First-principles data

Task: estimate the mBEEF result for B₅N₃P₂ (Imm2, no. 44).
Answer: V/N 8 Å3/atom

Task: estimate the RS-DDH result for Al₃As₂Sb (P3m1, no. 156) ((0001) in-plane biaxial strain of +2%).
Answer: computed lowest direct bandgap 1.156 eV